{"compound": "(0001)-oriented α-Al2O3 with its surface hydroxylated to 15.3 bridging OH per nm²", "system": "adsorbed product of the step O-H* + AlMe3 → O-AlMe2* + CH4, θ = 0.73 nm⁻²", "method": "r2SCAN on r2SCAN+rVV10 geometries", "remark": "the product may have lower forms", "vacuum level with the adsorbate relative to that of the adsorbate-free surface [eV]": 0.69}
{"compound": "bare AlN(10-10)", "system": "intact adsorbed SiH3(NiPr2), coverage 1.08 per nm²", "method": "r2SCAN on r2SCAN+rVV10 geometries", "remark": "at best metastable, as a reacted form is lower", "vacuum level with the adsorbate relative to that of the adsorbate-free surface [eV]": -1.39}
{"compound": "hydroxylated monoclinic HfO2(001), with 7.6 bridging OH per nm²", "system": "intact adsorbed HfCp(NMe2)3, coverage 0.95 per nm²", "method": "r2SCAN on r2SCAN+rVV10 geometries", "remark": "partly dissociated, with a bond stretched by over 18%; at best metastable, as a reacted form is lower", "vacuum level with the adsorbate relative to that of the adsorbate-free surface [eV]": -0.34}
{"compound": "α-cristobalite SiO2(101) with 4.9 single silanols per nm²", "system": "adsorbed product of the step O-H* + O-BCl2* → (O)2BCl* + HCl (earlier: BCl3 binds at O-H and loses Cl as HCl), coverage 0.61 per nm²", "method": "r2SCAN on r2SCAN+rVV10 geometries", "remark": "the product may have lower forms", "vacuum level with the adsorbate relative to that of the adsorbate-free surface [eV]": 0.13}
{"compound": "clean anatase-TiO2(101) slab", "system": "adsorbed product of the step Hf(NMe2)3* → Hf(NMe2)2* + NMe2* (earlier: Hf(NMe2)4 dissociates at its bond to NMe2), θ = 0.86 nm⁻²", "method": "r2SCAN on r2SCAN+rVV10 geometries", "remark": "the product may have lower forms", "vacuum level with the adsorbate relative to that of the adsorbate-free surface [eV]": -1.06}
{"compound": "adsorbate-free Ge(100) with buckled Ge-Ge dimers in a p(2×2) arrangement", "system": "intact adsorbed CF3COOH, θ = 0.78 nm⁻²", "method": "r2SCAN on r2SCAN+rVV10 geometries", "vacuum level with the adsorbate relative to that of the adsorbate-free surface [eV]": 0.35}